DFT results

DFT (PBEsol) run on triclinic Al₃Ba₂ (space group P-1), Hg incorporated on the Al sublattice (site 1 of 2), site fraction 1/18 finished: average DOS within approximately ±0.4 eV of the Fermi level = 0.628 states/eV per atom